First-principles data

Formula & Symmetry & Case & Functional & Remark & Result & observed \\
\hline
Co13Ir3 & P4/mmm & - & DFT (r2SCAN) & - & DOS near E$_F$ (about ±0.4 eV) 0.940 states/eV per atom; electron spin polarization in an energy window around E$_F$ -70.91 %; maximum local spin moment 2.105 μB & - \\
monoclinic Cl$_4$Cu$_4$I$_2$NaRb & Pm & - & DFT-PBEsol & doubtful & hole effective mass (harmonic mean over directions) 2.178 m0 & - \\
monoclinic Ag$_3$AuCaIn$_2$Mg & Cm & - & DFT (r2SCAN) & - & DOS near E$_F$ (about ±0.4 eV) 0.306 states/eV per atom & - \\
CF5NS2 & P-1 & -1% biaxial strain in the (100) plane & HSE06+D3 & - & computed energy band gap 4.8 eV & - \\
rhombohedral Al$_3$Pu & R-3m & - & DFT-PBEsol & not the ground state & atomic volume 19 Å^3/atom & - \\
cubic MgMo$_3$ & Pm-3n & on the lattice of Mo3Zn & hybrid DFT (HSE06) & - & bulk modulus B 252 GPa & - \\
hexagonal diamond silicon & - & +2.25% shear strain between [11-20] and [0001] & DFT (LDA) & doubtful: the gap is so narrow that the bands may be inverted & hole effective mass (harmonic mean over directions) 0.268 m0 & unstrained Si (Fd-3m): hole mass = 0.54 m_e \\
monoclinic As$_4$MoNb & P2/m & +2.25% shear strain between [010] and [001] & DFT (r2SCAN) & - & mean distance to the closest neighbouring atom 2.570 angstrom; shortest Nb–neighbor distance in the first coordination shell 2.623 angstrom; distance from Nb to its farthest first-shell neighbor 3.376 angstrom & - \\
tetragonal CoNi$_2$Pt$_{12}$ & I4/m & - & BEEF-vdW & - & computed energy band gap 0.0 eV & - \\
tetragonal CoFe$_6$IrTi$_8$ & I4/mmm & - & DFT-PBEsol & - & elastic stiffness coefficient c$_{13}$ 141.8 GPa; elastic stiffness coefficient c$_{33}$ 352.9 GPa; elastic stiffness coefficient c$_{44}$ 77.43 GPa; maximum local spin moment 0.934 μB; Hill-averaged Poisson ratio 0.313; polycrystalline longitudinal sound velocity 6.458 km/s & - \\
CdLa2MnO6 & R-3 & on the lattice of MgLa2MnO6 & DFT-PBEsol & - & mean distance to the closest neighbouring atom 1.956 angstrom; average nearest-neighbor distance at the 6-coordinate Cd site 2.128 angstrom & - \\
Mn3Cr3Ge2 & R32 & - & MS1 & doubtful: it includes the strain energy of another functional's geometry & formation energy from the elements 0.1 eV per atom & - \\
tetragonal Ag$_2$MgSe$_4$Ti & I-4 & - & DFT-PBEsol & doubtful & electron effective mass m* 0.97 m0 & - \\
Sn3GeO8 & Immm & -0.8% biaxial strain in the (001) plane & hybrid DFT (HSE06) & - & distance from O to its farthest first-shell neighbor 2.077 angstrom; strain perpendicular to the (001) plane 0.261 % & - \\
In3AlSb2As2 & P3m1 & - & DFT (r2SCAN) & - & formation energy from the elements -0.3 eV per atom & - \\
trigonal Au$_4$Ca$_3$Sr & P3m1 & - & r2SCAN+rVV10 & - & formation energy from the elements -0.6 eV per atom & - \\
Co4Pd3Ni2 & C2/m & - & DFT (r2SCAN) & - & DOS near E$_F$ (about ±0.2 eV) 0.766 states/eV per atom; electron spin polarization in an energy window around E$_F$ -69.03 %; maximum local spin moment 2.087 μB & - \\
XeC2O4F2 & C2/m & - & r2SCANh & - & computed direct gap E$_g$,dir 4.541 eV & - \\
Cs2Sr2PAs & P4mm & - & DFT-PBEsol & - & elastic stiffness coefficient c$_{13}$ 13.73 GPa; elastic stiffness coefficient c$_{33}$ 34.95 GPa; elastic stiffness coefficient c$_{44}$ 4.28 GPa; Hill-averaged Poisson ratio 0.309; polycrystalline longitudinal sound velocity 2.825 km/s; transverse sound velocity v$_t$ of the polycrystalline aggregate 1.485 km/s & - \\
BaMnOsO6 & P312 & -3% biaxial strain in the (0001) plane & PBEsol+U & - & magnetic moment 0.6 Bohr magnetons per atom & - \\
CrNi2Te4 & C2/m & - & optPBE-vdW & - & DOS near E$_F$ (about ±0.2 eV) 0.651 states/eV per atom; electron spin polarization in an energy window around E$_F$ -0.48 %; maximum local spin moment 2.388 μB & - \\
rhombohedral S$_2$Sb$_2$Se & R-3m & - & PET-MAD-S 1.6+D3(BJ) (machine-learned potential) & - & bulk modulus B 36 GPa & - \\
rorisite (CaClF) & - & -1.2% biaxial strain in the (001) plane & DFT-PBEsol & - & wavenumber of the lowest-lying optical phonon at the Brillouin zone centre (negative if imaginary) 144.8 cm^-1 & - \\
rhombohedral Al$_5$AsIn$_3$Sb$_7$ & R3m & - & hybrid DFT (HSE06) & - & computed direct gap E$_g$,dir 0.396 eV & - \\